[r²SCAN+rVV10] Cr5Ta5N12 (P321, No. 150): magnetic moment = 0.34 Bohr magnetons per atom
[LDA] V3Sb2Se3 (P-62m, No. 189), uniaxially strained by -1.2% along [0001]: magnetic moment = 0.46 Bohr magnetons per atom
[r²SCAN] Al5Pt3Co2 (Cmmm, No. 65): magnetic moment = 0.22 Bohr magnetons per atom
[WC] TaPb2FeO6 (Fm-3m, No. 225) (remark: not the ground state): magnetic moment = 0.50 Bohr magnetons per atom
[PBE+SOC] MnCdTe2 (R3m, No. 160) (remark: not the ground state): magnetic moment = 1.25 Bohr magnetons per atom
[PBEsol] Mn2Ca3O7 (Cmcm, No. 63): magnetic moment = 0.50 Bohr magnetons per atom
[PBEsol] Co4Al3Si (R3), +0.8% biaxial strain in the (0001) plane: magnetic moment = 0.00 Bohr magnetons per atom
[PBE] Co5SiC2 (I4/mcm): magnetic moment = 0.05 Bohr magnetons per atom
[LDA] C14 Fe2Ti: magnetic moment = 0.40 Bohr magnetons per atom
[r²SCAN] Ti2SrB2O7 (R32, No. 155): magnetic moment = 0.17 Bohr magnetons per atom
[HSE06] Ba2H6CoO6 (P2_1/c, No. 14), (010) biaxial strain, ε = +3.6%: magnetic moment = 0.20 Bohr magnetons per atom
[WC] Al2CoNb (P4/mmm, No. 123) (remark: doubtful): magnetic moment = 0.11 Bohr magnetons per atom
[PBEsol] beta-Co, initial structure: Fmmm: magnetic moment = 1.64 Bohr magnetons per atom [measured: saturation moment per atom = 1.75 μB (fcc, 0 K)]
[PBE+U] Zn2CrFeO5 (P63/mmc): magnetic moment = 0.89 Bohr magnetons per atom
[PBE+U] Sr4Mg3FeF16 (Cm): magnetic moment = 0.17 Bohr magnetons per atom
[PBE] Ni2LuLaO6 (Imm2, No. 44), ferromagnetically ordered: magnetic moment = 0.20 Bohr magnetons per atom